Computed values

rock salt mercury telluride by r2SCAN => density of states within about 0.2 eV of the Fermi level 0.586 states/eV per atom, mean Fermi velocity 7.729 10⁵ m/s
Cu2 Ir1 Ni1 (space group C2/m), biaxial ε_∥ = +1%, (100) plane by r²SCAN+rVV10 => density of states within about 0.2 eV of the Fermi level 0.945 states/eV per atom, mean Fermi velocity 2.927 10⁵ m/s
Cu2 Sn2 Y1 (space group P4/nmm), biaxial ε_∥ = -2%, (001) plane by r2SCAN => density of states within about 0.2 eV of the Fermi level 0.322 states/eV per atom, mean in-plane stress, positive in tension -2.202 GPa
Bi1 Cu1 In1 Ni3 (space group P6̄m2) by LDA => density of states within about 0.2 eV of the Fermi level 0.460 states/eV per atom